Calculated properties

Ga3B3As4Sb2 [#156], -2.4% (0001) biaxial strain / r2SCAN (remark: doubtful) / average in-plane normal stress (+ tensile, − compressive) -4.271 GPa
V7Li [#139] / PET-OMAD-S (machine-learned potential) (remark: without LO-TO splitting) / highest Γ-point phonon frequency 482 cm-1
NaIn2Br3 [#12], C2 configuration, 50% heteroatomic pairs / r2SCAN / atomic volume 32.8 Å^3/atom
Y4Cu2ZnGa [#166] / HSE06 / ΔHf -0.41 eV/atom